Computed values

Formula	Space group	Case	Method	Remark	Work function [eV]	lab value
SrCo₂Ga₅	Immm, #71	(100) surface, d_slab = 9.9 Å	PBEsol	-	3.99	-
TiVC₂	-	(11-20) film, thickness ≈ 7 Å, indices referred to the ordered cell, Ta substituted for the outermost V	PBEsol	-	3.85	-
orthorhombic PtSi	Pnma	(001) surface, 11.8 Å film	LDA	-	4.95	PtSi (Pnma): work function 4.97 eV
Mn3Si4	I4/mmm	(001) surface, 9.2 Å film	r²SCAN	-	4.04	-
In₆TeS₂Se₃	-	Cl_Se (site 1 of 3) in a sheet, dopant: Cl, 16.7%	PBEsol	doubtful	3.94	-
MgZrPtPd	F-43m	(110) surface, 13.7 Å film	r²SCAN	-	3.92	-
Mg₈Ag₆Sn	R-3, #148	(11-20) surface, d_slab = 8.0 Å	optPBE-vdW	-	4.04	-
IrCo₅Ni	I4mm, #107	(100) surface, d_slab = 6.3 Å	BLYP	-	3.78	-
SrNi4In2	I4/mcm	(101) surface, 8.3 Å film	vdW-DF-cx	-	3.04	-
PtNi₆Zn₂	C2/m, #12	(100) surface, d_slab = 3.8 Å	PBEsol	-	4.46	-
InGaAs₂	R-3m, #166	(11-20) surface, d_slab = 9.6 Å	SG4	-	4.53	-
Mg₃Au₂Ag₂	R-3m, #166	(0001) surface, d_slab = 20.1 Å	r2SCAN+SOC	doubtful	3.83	-
CuGaAl	P4/nmm, #129	(100) surface, d_slab = 10.2 Å	r²SCAN	doubtful	4.57	-
Ta₁₁Nb	Cmmm, #65	(010) surface, d_slab = 20.9 Å	rev-vdW-DF2	-	5.10	-
Ti₃TaGa₂C₂	P3m1, #156	(11-20) surface, d_slab = 7.6 Å	r2SCAN+SOC	-	3.28	-
La₃CoAl₃Si₂	P-62m, #189	(10-10) surface, d_slab = 6.1 Å	r2SCAN+rVV10	-	3.05	-
TaMo₂S₆	-	Vac_S× (next to 2 Mo and 1 Ta) in a sheet, 27 atoms per supercell	HISS	-	6.01	-
scandium arsenide (ScAs)	-	(001) film, thickness of about 14 Å, with substitution of the outermost Sc by Ti	HSE06	-	3.95	-
SrPtAs	P-6m2, #187	(11-20) surface, d_slab = 6.4 Å	HSE06	-	3.69	-
Ta₃TiC₄	-	(11-20) film, approximately 8 Å thick, {110} in cubic notation, with tungsten replacing the outermost tantalum	r²SCAN	-	4.43	-
Hf₂TiS₅Se	-	Sb_Hf (next to 6 S) in a sheet, dopant: Sb, 25%	LDA	-	6.23	-
SrFeB	P4/nmm, #129	(100) surface, d_slab = 9.2 Å	PBEsol	-	3.10	-
LaOsGe3	I4mm	(100) surface, 4.4 Å film	r2SCAN+D3(BJ)	-	4.15	-
La₄YGa₅	P4/mmm, #123	(110) surface, d_slab = 7.8 Å	r²SCAN	-	3.33	-